Computed values

Formula & Space group & Case & Theory & Remark & Result \\
\hline
wurtzite InN & P6$_{3}$mc & C$_\text{In}$ center, defect charge +1, C in a relaxed off-site position, scattering by free carriers excluded, 1e20 defects per cm³ & PBEsol (partly with r2SCAN force constants) + T-matrix and Boltzmann transport & the same calculation in r2SCAN missed its lab check on dopants that give free carriers; from a small supercell, whose images affect the defect strongly; the host's gap nearly or wholly closes in this functional & mean inverse phonon lifetime at 0.5 THz from the defect mass difference alone 0.017 ns⁻¹; mean inverse phonon lifetime at 1 THz from the defect mass difference alone 0.24 ns⁻¹; mean inverse phonon lifetime at 1.5 THz from the defect mass difference alone 1.1 ns⁻¹; mean inverse phonon lifetime at 2 THz from the defect mass difference alone 3.1 ns⁻¹; mean inverse phonon lifetime at 3 THz from the defect mass difference alone 23 ns⁻¹; mean inverse phonon lifetime at 4 THz from the defect mass difference alone 54 ns⁻¹ \\
an O vacancy near the interface of Al2O3 on As-terminated In0.5Ga0.5As(001) & - & 5.2 Å into the amorphous Al2O3 from interface 1, the upper As-terminated (001) face of In0.5Ga0.5As against Al2O3, at a site bonded to 3 Al & r²SCAN & one site in one model; one charge is only metastable; the glass itself may hold the carrier; not converged with the cell's size; a lower structure may be missing; the same calculation in HSE06 missed its lab check & thermodynamic charge transition level ε(+2/+1) referenced to the In$_{0.5}$Ga$_{0.5}$As valence band maximum 0.75 eV; thermodynamic charge transition level ε(+2/0) referenced to the In$_{0.5}$Ga$_{0.5}$As valence band maximum 0.69 eV \\
reaction C2* → 2 C* on Al/Cu-terminated θ-CuAl2(101) & - & - & optB88-vdW//rev-vdW-DF2 & not checked against measurements; the surface itself rearranges & reaction energy E$_{rxn}$, non-interacting separate adsorbates 0.16 eV \\
hydroxylated β-Ga$_{2}$O$_{3}$(010) at a terminal OH coverage of 5.8 nm⁻² and a bridging OH coverage of 5.8 nm⁻² & - & surface O atom (bonded to H and Ga, and to Zr of the adsorbate; 0.2 Å below the adsorbate-free surface's top heavy atom; one of 2 alike) beside the adsorbed product of the step O-H* + ZrCl4 → O-ZrCl3* + HCl, surface coverage 0.73 nm⁻² & HSE06 ΔSCF on r2SCAN+rVV10 geometries & its lab check passed, but had no case like this; the product may have lower forms & E$_{B}$(O 1s) (adsorbate-free surface E$_{vac}$ = 0, calibrated to one experimental line) 537.27 eV; O 1s binding energy shift relative to the substrate peak 1.51 eV \\
HNEt2 adsorbed on Ir(111), with a quarter layer of O in fcc hollows (2×2) & - & coverage 0.98 per nm², intact & vdW-DF2 & not checked against measurements & electronic adsorption energy ΔE$_{ads}$, exothermic negative -1.16 eV \\
amorphous oxide with a metal composition of In:Ga:Zn = 1:1:4 & - & O atom (bonded to 1 In, 1 Ga and 1 Zn; 3.42 Å from the defect) at interstitial H (charge -1; as a hydroxyl; nearest metals Zn at 2.4 Å, Ga at 2.6 Å, Zn at 2.6 Å, Ga at 2.7 Å and Zn at 2.8 Å) & LAK on r2SCAN geometries & such values missed their lab check; a learned potential made the glass; the structure isn't a minimum in HSE06; it may ionize in a larger cell; metals trap two of the electrons, and in HSE06 such forms are almost never as stable as charge +1; includes a lasting rearrangement of the glass & nuclear quadrupole coupling constant C_Q of ¹⁷O 4.82 MHz \\
reaction Mo((CH3)3CN)2* → Mo(CH3C(CH2)(CH3)N)((CH3)3CN)* + H* on Si-terminated Mo5Si3(110) & - & - & rev-vdW-DF2 & - & breaking C-H bond distance at the TS 1.61 Å; rigid-slab imaginary frequency at the first-order saddle point, given as a positive number 738 cm⁻¹; net adsorbate charge at the transition state from Bader analysis -0.69 e; ZPE correction to the forward barrier -0.13 eV \\
amorphous oxide of In and Ga in the atomic ratio 1:2 & - & O atom (bonded to 3 Ga; 3.38 Å from the defect) at interstitial H (charge -1; as H on metal; nearest metals Ga at 1.6 Å, Ga at 1.8 Å, Ga at 2.9 Å, Ga at 3.1 Å and In at 3.2 Å) & r²SCAN & such values missed their lab check; a learned potential made the glass; usually not the lowest form at this charge; includes a lasting rearrangement of the glass & nuclear quadrupole coupling constant C_Q of ¹⁷O 6.19 MHz; asymmetry parameter η of the electric field gradient tensor 0.13 \\
the gas-phase ion-pair formation e⁻ + Fe(dmbd)(CO)3 → Fe(dmbd)(CO)2⁻ + CO⁺ + e⁻ & - & dmbd: 2,3-dimethylbutadiene & r2SCAN-D4//ωB97X-D3(BJ) & not checked against measurements; the double hybrid and the other functionals disagree & thermochemical threshold at 0 K 14.20 eV \\
4H-SiC & P63mc & Cl on C's site next to a vacancy of Si, on the hexagonal site of C and the quasi-cubic site of Si, net spin 2 μB at charge +1 and 1 μB at charge 0 & HSE06 & the spin is unsure; the carrier changes its orbital on the way; such barriers missed their lab check, and real ones can be far lower & ΔE$_{b}$ for e⁻ capture (Marcus), initial charge state +1 1.34 eV; classical activation energy for hole capture at charge 0, from the CC diagram 1.27 eV; Marcus barrier height for hole trapping at the defect with charge 0 1.04 eV \\
clean Ge(100)-p(2×2) surface with asymmetric dimers & - & C atom (in C6H18N3Sn; bonded to 3 H and N; one of 6 alike) of reacted Sn(NMe2)4 (split into C6H18N3Sn (on Ge) and C2H6N (on Ge)), surface coverage 0.78 nm⁻² & r2SCAN on r2SCAN+rVV10 geometries & other products may be lower & Q$_{Bader}$ of C (ground state) 0.25 e; C Bader charge (core-hole state, incl. hole charge) -0.82 e; extra electrons in the adsorbate's Bader volumes with the core hole relative to the ground state (overestimate of charge transfer) 0.22; difference between the highest and lowest initial-state C 1s shifts of like atoms 0.53 eV \\
gaseous SiCl3(O2CH) & - & name: trichloro(formato)silane & binary-encounter-Bethe (BEB) theory on G0W0 levels//ωB97X-D3(BJ) & not checked against measurements & Maxwellian-averaged ionization rate coefficient at an electron temperature of 2 eV 1.8e-16 m³/s; Maxwellian-averaged ionization rate coefficient at an electron temperature of 3 eV 2.1e-15 m³/s; Maxwellian-averaged ionization rate coefficient at an electron temperature of 5 eV 1.7e-14 m³/s; Maxwellian-averaged ionization rate coefficient at an electron temperature of 10 eV 1e-13 m³/s \\